DFT results

compound & symmetry & case & theory & remark & result \\
\hline
wurtzite AlN & P63mc & C on Al's site, charge +2, Cs symmetry, local vibrational mode: the highest of 3 & HSE06 at r²SCAN's lattice & - & harmonic vibrational frequency 1134 cm^-1 \\
α-cristobalite SiO$_2$(101) surface with 4.9 NH$_2$/nm² & - & band of the symmetric N-H stretch of NH2 bonded to Si (2 modes per cell) at the reacting site after the step N-H* + HfCl4 → N-HfCl3* + HCl, lateral cell size 1.6 nm² & HSE06-D3(BJ) & such values missed their lab check in r2SCAN+rVV10; one of several forms of this termination; the product may have lower forms & mean harmonic wavenumber weighted by IR intensity 3526 cm^-1 \\
4H-silicon carbide & - & B-for-C substitution paired with a Cl-for-C substitution (B$_{C}$–Cl$_{C}$), 4H polytype, charge -1, C1 symmetry, local vibrational mode: the only one, mainly a stretch of Si-B & HSE06 at r²SCAN's lattice & may lie within the host's longitudinal optical band & harmonic vibrational frequency 979 cm^-1 \\
wurtzite gallium nitride & P6$_3$mc & Al-for-Ga substitution paired with a Be-for-Ga substitution (Al$_{Ga}$–Be$_{Ga}$), charge 0, Cs symmetry, local vibrational mode: the 4th highest of 8, in a phonon gap & r2SCAN & its lab check passed, but had no case like this & harmonic vibrational frequency 449 cm^-1 \\
hexagonal lanthanum oxide & P$\bar{3}$m1 & F-for-O substitution paired with a Si-for-La substitution (F$_{O}$–Si$_{La}$), charge +2, at a 6-fold site of O, Cs symmetry, local vibrational mode: the 4th highest of 4, mainly a stretch of O-Si & r2SCAN & its lab check passed, but had no case like this & harmonic vibrational frequency 773 cm^-1; harmonic wavenumber for ²⁸Si → ³⁰Si isotopic substitution at the Si atom of the defect 762 cm^-1 \\
rock-salt magnesium oxide & - & B-for-Mg substitution paired with a vacancy on the O sublattice (B$_{Mg}$–V$_{O}$), charge +1, Cs symmetry, local vibrational mode: the highest of 2, an asymmetric O-B-O stretch & HSE06 at r²SCAN's lattice & its lab check passed, but had no case like this & harmonic vibrational frequency 1052 cm^-1 \\
Mo(110) with 0.5 ML O in threefold hollows, (2×1) & - & band of the bend of NH bonded to two Mo and N (the higher in wavenumber of 2 such; one mode per cell) at the reacting site after the step N2H4 → NHNH2* + H* (N2H4 dissociates at a bond to H), lateral cell size 1.1 nm² & PBEsol & such values missed their lab check in r2SCAN+rVV10; the product may have lower forms & harmonic frequency 1308 cm^-1 \\
β-Si3N4(0001) with 6.0 NH2 and 6.0 NH per nm² & - & band of the antisymmetric C-H stretch of CH3 bonded to C (2 modes per cell) at the reacting site after the step N-Hf(NH2)(NEtMe)2* + NH3 → N-Hf(NH2)2(NEtMe)* + HNEtMe (earlier: Hf(NEtMe)4 binds at N-H and loses NEtMe as HNEtMe, then NH3 replaces the grafted group's NEtMe with NH2, releasing HNEtMe), 1.5 nm² cell & rev-vdW-DF2 & such values missed their lab check in r2SCAN+rVV10; the product may have lower forms & mean harmonic wavenumber weighted by IR intensity 3005 cm^-1 \\